Calculated properties

a learned potential, Reuss's bound at 300 K, on a structure that the potential relaxed and DFT didn't run on orthorhombic Ti3CAs (Cmcm) finished: Reuss bulk modulus at 300 K from a machine-learning interatomic potential = 162.9 GPa
a learned potential, Reuss's bound at 300 K, on a structure that the potential relaxed and DFT didn't run on CoB (Pnma) finished: Reuss bulk modulus at 300 K from a machine-learning interatomic potential = 283.8 GPa